First-principles data

| Formula | Space group | Theory | Remark | Heat of formation [eV per atom] |
|---|---|---|---|---|
| Ba₄CuZn intermetallic | P4/mmm | vdW-DF-cx | - | -0.1 |
| In3TeSeS | P3m1 | SevenNet-l3i5 (machine-learned potential) | doubtful: it relaxed to a cell whose proportions differ from the given one's by over 8% | -0.4 |
| K₃RbAg₂Bi₂ intermetallic | Pm | BLYP | - | -0.5 |
| In₃BP₄ | Amm2 | PET-OMat-S (machine-learned potential) | - | 0.0 |